{"compound": "rubidium yttrium copper sulfide (RbY2CuS4)", "space_group": "Cmcm", "method": "r2SCAN+rVV10", "E_f [eV/atom]": -1.94}
{"compound": "strontium lanthanum antimonide (Sr3LaSb3)", "space_group": "R3c", "method": "r2SCAN", "E_f [eV/atom]": -1.37}
{"compound": "calcium tin hydride (CaSnH)", "space_group": "P4/nmm", "method": "PBEsol", "E_f [eV/atom]": -0.58}
{"compound": "gallium selenide (Ga2Se5)", "space_group": "P-1", "method": "r2SCAN+D4", "E_f [eV/atom]": -0.47}